{"formula": "PbCu(AsO4)(OH)", "sg": "Pnma", "xc": "DFT (r2SCAN)", "largest local moment [μB]": 0.70, "net magnetization [T]": 0.11, "E(lowest non-FM order) − E(FM) [meV per magnetic atom]": 1}
{"formula": "Sr3CrO5", "sg": "I4cm", "xc": "r2SCAN+U", "remark": "the magnetic order is undecided", "net spin moment [μB per atom]": 0.00}
{"formula": "WIr2", "sg": "Pnma", "xc": "DFT (r2SCAN)", "mean atomic volume [Å3/atom]": 14.6}
{"formula": "ScNi4Au", "sg": "F-43m", "xc": "DFT (r2SCAN)", "shear modulus G [GPa]": 85, "Young's modulus E [GPa]": 221}